| Compound | Method | Minimum adatom–Zn distance in the ground-state adsorption geometry [Å] | Δz from the clean surface's topmost atom, at the most stable binding site [Å] | Bader charge in the ground-state adsorption site [e] | Adatom local spin magnetic moment, magnitude, by Hirshfeld analysis at the energetically most favorable site [μB] | hcp−fcc hollow-site energy difference [eV] |
|---|---|---|---|---|---|---|
| Mg/Zn(0001) (single adatom) | r2SCAN+rVV10 | 2.88 | 2.53 | 0.58 | 0.00 | -0.001 |